Compound  System  Functional  Remark  Largest barrier from a minimum on the path itself [eV]  Desorption energy of the gaseous product [eV]
amorphous Si3N4 with 4.3 NH2 and 4.3 NH per nm²  reaction C4H11N* → C4H8 + H2N* + H* at a full inhibitor layer of butylamine (bound by BuNH2 → C4H11N*; 1.7 per nm²), 1.16 nm² cell  r2SCAN+rVV10  this method missed its lab check on layers' densities and losses; its edge-sharing tetrahedra may be unusually reactive; one patch of a glass that a learned potential made; other bonds change too; the slab has a lower form  1.60  0.48